DFT results

r²SCAN run on Ga₂PtCa (Cmcm, No. 63), (0 0 1)-oriented surface, 3.5 Å film finished: work function = 3.60 eV
vdW-DF2 run on In₅AuPd₆ (Immm, No. 71), (0 0 1)-oriented surface, 20.5 Å film finished: work function = 4.77 eV
HSE run on Sn₄Ir₃, (10-11) film, about 7 Å thick, with Pb for the outermost Sn finished: work function = 3.97 eV
GGA-PBEsol run on AlPt₂Mn, (110) film, about 12 Å thick, with In for the outermost Al finished: work function = 4.48 eV
HSE run on AgRh₂Sr₆ (P-31m, No. 162), (10-11)-oriented surface, 9.5 Å film finished: work function = 2.46 eV
r²SCAN run on CrB-type SrGe (Cmcm, No. 63), (0 0 1)-oriented surface, 10.3 Å film finished: work function = 2.97 eV
HSE run on AgPdSr₂ (Fm-3m, No. 225), (1 1 0)-oriented surface, 10.6 Å film finished: work function = 2.40 eV
r²SCAN run on WV₂Si₂, (100) film, about 10 Å thick (on the ordered crystal's own axes), with Ta for the outermost V finished: work function = 4.38 eV
GGA-PBEsol run on In₃PSb₂ (P-3m1, No. 164), (11-20)-oriented surface, 6.0 Å film finished: work function = 4.17 eV
WC run on PtMoVTi (F-43m, No. 216), (1 1 0)-oriented surface, 8.7 Å film finished: work function = 4.68 eV
r²SCAN+D3(BJ)-ATM run on SnCu₂Cl₆, neutral Cu monovacancy (V_{Cu}) in a sheet, 36-atom cell (remark: doubtful) finished: work function = 6.13 eV
HSE run on Sn₃Pd₂RhY₃ (P-62m, No. 189), (10-10)-oriented surface, 19.5 Å film finished: work function = 3.16 eV
GGA-PBEsol run on Ti4CoCu3 (I4mm), (100) surface, 4.3 Å film finished: work function = 4.16 eV
r²SCAN run on MgSc2Se (R-3m), (11-20) surface, 7.2 Å film finished: work function = 3.19 eV
GGA-PBEsol run on Ca3Ni2Sn4 (C2/m), (010) surface, 9.1 Å film finished: work function = 3.89 eV
HSE run on BiSc₂S (R-3m, No. 166), (11-20)-oriented surface, 3.8 Å film finished: work function = 3.58 eV
WC run on CdPb₄S₃Se₂ (I4mm, No. 107), (1 0 0)-oriented surface, 6.3 Å film (remark: doubtful) finished: work function = 4.22 eV
HISS run on Ni₂Pt₂CoMn (P2/m, No. 10), (0 0 1)-oriented surface, 6.3 Å film finished: work function = 4.63 eV
GGA-PBEsol run on Ta₂Te₃, sheet finished: work function = 4.63 eV
r²SCAN+SOC run on SrLaPt2P2 (P-3m1), (11-20) surface, 6.2 Å film finished: work function = 3.64 eV
r²SCAN+SOC run on AlPdTi (P6₃/mmc, No. 194), (10-10)-oriented surface, 11.5 Å film finished: work function = 4.88 eV
HSE run on Ir2CoAl, (11-20) film, about 8 Å thick, with Cu for the outermost Al (remark: doubtful) finished: work function = 4.64 eV
GGA-PBEsol run on Sn₄InCu₂Au (P-3m1, No. 164), (11-20)-oriented surface, 10.8 Å film finished: work function = 4.36 eV
HSE run on AgInSn (F-43m), (110) surface, 7.0 Å film finished: work function = 4.25 eV
GGA-PBEsol run on MnNiN2 (I-42d), (110) surface, 6.0 Å film finished: work function = 5.10 eV
HSE run on PdNiP, (100) film, about 14 Å thick (on the ordered crystal's own axes), with Co for the outermost Ni finished: work function = 5.11 eV
r²SCAN+rVV10 run on AlCu₂Ni (I-4m2, No. 119), (1 0 0)-oriented surface, 3.6 Å film finished: work function = 4.52 eV
r²SCAN run on TaPt2 (Pnma), (001) surface, 4.3 Å film finished: work function = 4.22 eV
MS-PBEl run on GaYb (Pm-3m, No. 221), (1 1 0)-oriented surface, 7.5 Å film finished: work function = 3.49 eV
r²SCAN run on Ba6Mg2In (Fmmm), (010) surface, 14.9 Å film finished: work function = 2.41 eV
r²SCAN run on NiPdCaP₂ (I-4m2, No. 119), (1 0 0)-oriented surface, 4.0 Å film finished: work function = 3.71 eV
HSE12 run on Ag5Cu4 (Fmm2), (100) surface, 7.8 Å film (remark: doubtful) finished: work function = 4.05 eV